Simulation summary

According to hybrid DFT (HSE06), Ge on Si's site next to Mg on Si's site in α-quartz SiO2 [P3221] (in its lowest form at each charge) (remark: the supercell may bias an open shell's anisotropy; not checked against measurements) has a formation energy relative to the unstrained crystal at -1.5% hydrostatic volume strain, charge -1, Fermi energy at the valence band edge of 48 meV, a formation energy relative to the unstrained crystal at +1.5% hydrostatic volume strain, charge -1, Fermi energy at the valence band edge of -49 meV, a change in defect formation energy at -2% biaxial strain in the (001) plane for charge state -1, with the Fermi level at the VBM of 164 meV, a change in defect formation energy at +2% biaxial strain in the (001) plane for charge state -1, with the Fermi level at the VBM of -174 meV, a strain-induced shift in formation energy for the lowest-energy defect orientation, uniaxial stress along [100], -1% strain, q = -1, EF = E_VBM of 2 meV and a strain-induced shift in formation energy for the lowest-energy defect orientation, uniaxial stress along [100], +1% strain, q = -1, EF = E_VBM of -72 meV.
According to DFT (r2SCAN), the complex formed by sulfur substituting for nitrogen and zinc substituting for gallium (S_N–Zn_Ga) in GaN (gallium mononitride) (charge state 0) (remark: such values missed their lab check, which had only other elements) has an initial-state contribution to the Ga 2p XPS binding-energy shift from the pristine crystal, averaged over 3 atoms 2.8 Å from the defect centre of 0.43 eV, an initial-state contribution to the Ga 2p XPS binding-energy shift from the pristine crystal, averaged over 4 atoms 3.3 Å from the defect centre of -0.12 eV, an initial-state contribution to the Ga 2p XPS binding-energy shift from the pristine crystal, averaged over 2 atoms 3.7 Å from the defect centre of -0.16 eV and an initial-state contribution to the Ga 2p XPS binding-energy shift from the pristine crystal, averaged over 2 atoms 3.9 Å from the defect centre of -0.17 eV.